Simulation summary

Crystal & Symmetry & Theory & Specific surface energy [J/m2] \\
\hline
Ti$_{3}$WMo$_{2}$B$_{4}$(031) slab & Amm2 & r2SCAN & 3.3 \\
La$_{2}$Ir$_{2}$In(101) slab & C2/c & r2SCAN & 1.0 \\
PtSe(101) slab & P4$_{2}$/mmc & r2SCAN+rVV10 & 0.9 \\
L10 PtZn(101) slab & - & r2SCAN+rVV10 & 1.8 \\
YVB$_{4}$(110) slab & Pbam & r2SCAN & 2.8 \\
Sc$_{3}$GeC(100) slab & Pm$\bar{3}$m & r2SCAN & 1.4 \\
La$_{3}$Pd$_{4}$(01$\bar{1}$2) slab & R$\bar{3}$ & r2SCAN & 1.0 \\
Nb$_{3}$Ni$_{3}$C(111) slab & Fd$\bar{3}$m & r2SCAN & 2.3 \\